compound; system; method; remark; energy gained by binding 2 separate interstitial H atoms from 3.6 Å into a-SiO2 (positive if bound), EF at the middle of the a-Al2O3 band gap [eV]
complex of one oxygen vacancy and 2 hydrogen atoms near the a-Al2O3/a-SiO2 interface; 0.6 Å into the amorphous Al2O3 from interface 1; DFT-HSE06; "one site in one model; includes a wider rearrangement of the stack; not checked against measurements"; 1.30